crystal  symmetry  system  theory  remark  result  measured
strontium zirconium oxide (Sr$_2$ZrO$_4$)  P4$_2$/ncm  -  a photodiode's simulation (drift-diffusion, with HSE06's gap and AMSET on r2SCAN's bands)  -  photodiode f$_{3dB}$ 2.95 GHz; η × f$_{3dB}$ 2.95 GHz; saturation photocurrent per unit area 420.4 A/cm²; photodiode quantum efficiency (QE) at 193 nm 100 %  -
BaGeTeO$_6$  P312  -  r²SCAN  -  high-frequency relative permittivity 3.24; min ω$_{opt}$(Γ) 93 cm-1; max. Gamma-point phonon frequency (incl. LO/TO splitting) 734 cm-1  -
NaTl-type LiAl  -  -  r²SCAN  -  lowest principal value of ρ$_e$-ph at 300 K from r2SCAN with any correction for spin-orbit interaction 39.18 μΩ-cm  -
InSb$_2$Se$_3$  C2/m  -  HSE06  -  computed minimum direct energy gap 0.61 eV; computed fundamental gap including spin–orbit effects 0.43 eV; crystal density 5.40 g/cm^3; formation energy with respect to competing phases 153 meV atom⁻¹  -
nickel gallium silicide (Ni$_4$Ga$_3$Si)  R3  -  G₀W₀@r2SCAN  -  τ$_e$ at 2 eV (G₀W₀) 10.3 fs; G0W0 electron inelastic mean free path at 2 eV 6.1 nm; G0W0 electron inelastic mean free path at 5 eV 2.7 nm; G0W0 quasiparticle lifetime of holes 2 eV below the Fermi level 10.2 fs; G0W0 hole inelastic mean free path at 2 eV 0.8 nm  -
rubidium aluminum antimonide (Rb$_6$AlSb$_3$)  P2$_1$/m  -  r²SCAN  -  net magnetic moment μ 0.00 μB per atom  -
ZrGe$_2$O$_6$  Pbcn  -  r²SCAN  -  heat of formation -2.44 eV/atom  -
intermetallic Sr$_3$Pd$_3$Cd  Cmcm  -  r²SCAN  -  heat of formation -0.61 eV/atom  -
PbBrCl  Pnma  -  AMSET without the carriers' screening of phonons (r2SCAN's bands fitted to HSE06's, with spin-orbit coupling)  -  hole mobility at 900 K (AMSET) 0.0 cm2/V·s; maximum p-type power factor at 900 K from AMSET 1.4 μW/(cm K²); thermoelectric power from AMSET for 10¹⁹ holes/cm³ at 900 K 572 μV K⁻¹; figure of merit zT at 900 K and optimal hole doping, using an assumed value of κ$_l$ 0.13; hole mobility μ$_h$ at 900 K along the second-highest-mobility axis (AMSET) 0.0 cm2/V·s; intrinsic hole–polar-phonon scattering rate at 900 K 1681.0 per ps  -
Zn$_2$GeSe$_4$  I-42m  -  HSE06  -  maximum directional lattice thermal conductivity κ$_{lat}$ at T = 300 K (BTE with HSE06 force constants) 9.03 W/m·K; κ$_L$ enhancement of the isotopically pure crystal over natural abundance at 300 K in HSE06 2.78 %  -
zinc manganese telluride (ZnMn$_2$Te$_4$)  Fd-3m  (311) face  r²SCAN  -  surface formation energy 0.38 J m⁻²  -
intermetallic ScPdSn  P-62c  (10-10) face  r²SCAN  -  surface formation energy 1.27 J m⁻²  -
orthorhombic InS  Pnnm  -  r2SCAN+U+rVV10  -  net magnetic moment μ 0.00 μB per atom  -
potassium copper sulfide (KCu$_4$S$_3$)  P4/mmm  -  r²SCAN  -  shear modulus 21 GPa; Young modulus 57 GPa  -
hafnium zirconium carbide (HfZr$_2$C$_2$)  Fddd  (001) face  r²SCAN  -  surface formation energy 2.40 J m⁻²  -
Y2Rh  Pnma  no spin  r²SCAN  -  computed E$_{gap}$ 0.00 eV  -
barium dysprosium sulfide (BaDy$_2$S$_4$)  I4$_1$/amd  -  HSE06  4f moments left out  net magnetic moment μ 0.00 μB per atom  -
Zr3AlC2 MAX phase  P63/mmc  temperature: 300  self-consistent phonons (a learned potential corrected by r2SCAN, on DFT's structure as the potential relaxed it when warm)  -  SCPH lowest static phonon frequency of the superlattice at 300 K with an interatomic potential corrected to the r2SCAN level 34 cm-1; lowest static phonon frequency among unit-cell-doubling modes at 300 K from SCPH using an r²SCAN-corrected interatomic potential 34 cm-1; static ω(Γ) of the lowest optical branch at T = 300 K (SCPH, ML potential corrected to r2SCAN) 53 cm-1; lattice anharmonicity σ for thermal plus zero-point displacements at 300 K by SCPH with an r2SCAN-corrected machine-learning force field 0.15; SCPH volume V at T = 300 K with an interatomic potential corrected to the r2SCAN level 16.13 Å³/atom; vibrational free energy at 300 K from SCPH with an r2SCAN-corrected potential 28.5 meV atom⁻¹  -
Bi2SeS2  Pnma  (100) surface  r2SCAN+rVV10  -  ionization energy 5.71 eV  -
cobalt germanide (Co$_2$Ge)  Pnma  -  r2SCAN+rVV10  -  crystal density 9.40 g/cm^3; formation energy with respect to competing phases 73 meV atom⁻¹; cohesive energy per atom 4.68 eV/atom; total density of states (TDOS) at E$_F$ 0.56 per eV per atom  Co2Ge (hexagonal, P63/mmc): density 8.91 g/cm³ (theoretical)
Sb$_2$TeSe$_2$  Pnma  -  r2SCAN+rVV10  -  heat of formation -0.22 eV/atom  -
Cr$_2$GaC MAX phase  -  -  LDA  -  heat of formation -0.22 eV/atom  -
Zr$_3$ON  R-3  (0001) face  r²SCAN  -  surface formation energy 1.79 J m⁻²  -
Al$_2$CS  P-3m1  temperature: 300  r2SCAN+rVV10  -  lattice thermal conductivity along the most conductive direction at 300 K (BTE, r2SCAN) 109.04 W/m·K; isotropic average of the lattice thermal conductivity tensor at 300 K without isotopic disorder (phonon Boltzmann equation, r2SCAN meta-GGA) 75.01 W/m·K; proportion of heat-carrying phonon scattering due to four-phonon interactions in an r2SCAN BTE calculation at 300 K 3.2 %; phonon mean free path at which the normalized cumulative κ$_L$ reaches 0.5 (BTE with r2SCAN, T = 300 K) 348.9 nm; lattice thermal conductivity along the a axis at 300 K from the Boltzmann transport equation with r2SCAN 109.04 W/m·K; r2SCAN lattice thermal conductivity κ$_L$ in the b direction at 300 K from the phonon Boltzmann equation 109.04 W/m·K  -